DFT results

V3B2 (P4/mbm), (101) surface, 6.6 Å film / HSE06 / density of states within about 0.2 eV of the Fermi energy: 0.377 states/eV per atom
(11$\bar{2}$0) CoPt$_3$ surface (R$\bar{3}$m), 6.8 Å film / PBEsol / vacuum work function: 5.01 eV
(0 1 0) Hg$_3$S$_2$Se surface (Cmc2$_1$), 7.3 Å film / r2SCAN / electron affinity χ: 4.76 eV
Fe$_8$Co (I4/mmm) / MEAM (force field) / shear modulus (VRH average): 83.48 GPa / E$_{Hill}$: 217.5 GPa / elastic stiffness coefficient c$_{11}$: 240.6 GPa / elastic stiffness coefficient c$_{12}$: 157.5 GPa / elastic stiffness coefficient c$_{13}$: 153.5 GPa / elastic stiffness coefficient c$_{33}$: 243.6 GPa
Sr$_2$Ni$_4$Mg$_3$Zn$_3$ (Cmmm) / PBEsol / density of states within about 0.4 eV of the Fermi energy: 0.510 states/eV per atom / shear modulus (VRH average): 36.78 GPa / E$_{Hill}$: 93.74 GPa / highest zone-center phonon frequency of the computed cell: 375.3 1/cm / ν$_H$: 0.274 / polycrystalline longitudinal sound velocity: 4.727 km/s
M-yttrium orthoniobate, Te substitutional on Nb ($\mathrm{Te_{Nb}}$), 1 in 8 / r2SCAN / net spin magnetic moment per cell: 1 Bohr magnetons / largest on-site spin moment: 0.198 Bohr magnetons
Ti$_2$PBi (P6$_3$/mmc), neutral H interstitial ($\mathrm{H_{i}}$), 32-atom cell, from the pure elements / mBEEF (remark: doubtful: it includes the strain energy of another functional's geometry) / formation energy E$_f$: 0.88 eV
LaYIrGa (Amm2), (010) surface, 6.2 Å film / PBEsol / vacuum work function: 3.16 eV
La$_6$SnBi (P4/mmm), In substitutional on Sn ($\mathrm{In_{Sn}}$), 1 in 4 / r2SCAN+SOC / density of states within about 0.4 eV of the Fermi energy: 1.190 states/eV per atom
(10$\bar{1}$1) LaC$_8$ surface (P6/mmm), 9.5 Å film / TM (remark: doubtful: it includes the strain energy of another functional's geometry) / γ$_{surf}$: 1.73 J m-2
Sc$_2$Se$_3$ (scandium sesquiselenide) (P$\bar{3}$m1), 2D slab, 1 layer / SCAN+rVV10 / IP: 6.69 eV
Nb14PtSn (Cmmm), Zr substituting for Nb (site 6 of 6), 7.14% Zr / PBEsol / density of states within about 0.4 eV of the Fermi energy: 1.033 states/eV per atom
(11$\bar{2}$0) TlCdInBr$_6$ surface (P312), 14.0 Å film / SG4 (remark: doubtful: it includes the strain energy of another functional's geometry) / γ$_{surf}$: 0.08 J m-2
(0 1 0) Ag$_2$Nb$_3$Se$_6$Te surface (Amm2), 15.2 Å film / r2SCAN / γ$_{surf}$: 0.77 J m-2
(1 0 0) Ga$_2$AlNP$_2$ surface (I$\bar{4}$m2), 3.6 Å film / r2SCAN+D3(BJ) / calculated band gap: 1.56 eV
PrAsTe (Pnma) / HISS / magnetic moment: 0.67 μB/atom
InGaS2Se (Cm), Br substituting for S (next to 1 Ga and 2 In), 1 in 12 / PBEsol / calculated highest occupied to lowest unoccupied eigenvalue gap: 0.000 eV
Cs$_2$InBr$_2$Cl$_3$ (Fmm2) / TPSS (remark: doubtful: it includes the strain energy of another functional's geometry) / mixing energy relative to Cs$_2$InCl$_5$ and Cs$_2$InBr$_5$ in the I4mm structure: 2.297 meV atom⁻¹
Ni$_2$Zr$_2$Ge$_3$ (Cmcm) / MACE-MPA-0 (machine-learned potential) / heat of formation: -0.62 eV per atom
Ca$_3$YHf$_2$As$_6$ (C2/m) / MS0 / density of states within about 0.4 eV of the Fermi energy: 0.267 states/eV per atom
ZnSe (zinc monoselenide) (R3m), (11$\bar{2}$0) surface, 8.0 Å film / HSE06 / mean NN distance: 2.405 Å / slab thickness between the outermost nuclei: 6.423 Å / shortest nearest-neighbor distance: 2.382 Å
(1 0 0) Ta$_2$NiGe surface (P2$_1$/m), 9.6 Å film / r2SCAN+rVV10 / γ$_{surf}$: 2.88 J m-2
PdGeSe (Pca21) / PET-OMat-S (machine-learned potential) / shear modulus (VRH average): 39.10 GPa / E$_{Hill}$: 103.1 GPa / highest zone-center phonon frequency of the computed cell: 228.8 1/cm / ν$_H$: 0.319 / polycrystalline longitudinal sound velocity: 4.442 km/s / v$_t$ (polycrystal): 2.292 km/s
Mg$_6$ZrS$_8$ (I4/mmm), Sb substitutional on S ($\mathrm{Sb_{S}}$) (6-fold site), 1 in 16 / HLE16 (remark: doubtful) / net spin magnetic moment per cell: 0.998 Bohr magnetons